First-principles data

Within r2SCAN+rVV10, the reaction Zr-O + H2O → Zr-OH + H-O of one molecule with one Zr-O bond in amorphous phase of ZrSiO4 (at one 2.12 Å bond picked as typical, with the attacked Zr bonded to 7 O, and the leaving O to 3 Zr at angles of 109° and 132° to the bond, with the molecule beside it, before it reacts) (remark: a learned potential made the glass; other bonds change too) is found to have a Zr(attacked)–O(leaving) distance of 2.09 Å, a r(Zr_attacked–O_molecule) of 4.67 Å, a r(O_mol···H_transferred) of 0.98 Å and an O···H distance (leaving atom to transferred atom) of 3.00 Å.
Within r2SCAN+rVV10, the reaction Zr-O + H2O → Zr-OH + H-O of one molecule with one Zr-O bond in amorphous phase of Zr2Al2O7 (at one 2.28 Å bond picked as typical, with the attacked Zr bonded to 8 O, and the leaving O to 2 Al and 2 Zr at angles of 99°, 102° and 135° to the bond, at the transition state) (remark: a learned potential made the glass; other bonds change too; the highest of 2 saddles; the attacked bond doesn't fully break; a higher saddle may lie on the way) is found to have a Zr(attacked)–O(leaving) distance of 2.57 Å, a r(Zr_attacked–O_molecule) of 2.14 Å, a r(O_mol···H_transferred) of 1.11 Å and an O···H distance (leaving atom to transferred atom) of 1.27 Å.
Within r2SCAN+rVV10, the reaction Zr-O + H2O → Zr-OH + H-O of one molecule with one Zr-O bond in amorphous phase of ZrO2 (at one 1.99 Å bond picked for a low transition state, with the attacked Zr bonded to 6 O, and the leaving O to 2 Zr at an angle of 119° to the bond, at the transition state) (remark: a learned potential made the glass; other bonds change too; the attacked bond doesn't fully break) is found to have a Zr(attacked)–O(leaving) distance of 2.12 Å, a r(Zr_attacked–O_molecule) of 2.38 Å, a r(O_mol···H_transferred) of 1.06 Å and an O···H distance (leaving atom to transferred atom) of 1.38 Å.